{"formula": "Cr2NbSe6", "sg": "C2/m", "case": "ultrathin sheet, 1 ML", "xc": "r2SCAN+rVV10", "DOS within ~0.2 eV of EF [states/eV per atom]": 0.348, "spin polarization near the Fermi level [%]": 54.09, "maximum site-projected spin moment [μB]": 2.837}
{"formula": "Fe3Ge2", "sg": "R-3m", "xc": "PBEsol+DMFT", "largest long-lived d-shell local moment in the paramagnetic state [μB]": 1.145, "max. instantaneous d moment [μB]": 2.012, "m*/m_band": 2.752}
{"formula": "Al2Au2Y(100) slab", "sg": "I4/mmm", "case": "8.2 Å thick layer", "xc": "LDA", "remark": "doubtful", "DOS within ~0.2 eV of EF [states/eV per atom]": 0.559}
{"formula": "HgZnSSe", "sg": "Cc", "xc": "PBEsol", "density [g cm⁻³]": 6.606, "average nearest-neighbour interatomic distance [angstrom]": 2.412, "a-axis length [angstrom]": 8.166, "b-axis lattice constant [angstrom]": 8.164, "c [angstrom]": 6.970, "β angle of the conventional unit cell [degrees]": 125.3}